Formula & Symmetry & System & Method & Remark & Density of states within about 0.4 eV of the Fermi energy [states/eV per atom] \\
\hline
rock-salt GaTe & No. 225 & B$_{Te}$ defect, 3.7% B doping & LDA & - & 0.375 \\
AuAg$_{2}$ & No. 139 & Pt$_{Ag}$ defect, 1 of 18 replaced & HSE06 & doubtful & 0.212 \\
V$_{3}$Ir & No. 225 & neutral Vac$_{V}$ defect (next to 8 V), 32-atom supercell & r²SCAN & - & 0.714 \\
TiNbZn2 & P4/mmm & neutral C interstitial, 32-atom cell & HSEsol & - & 0.460 \\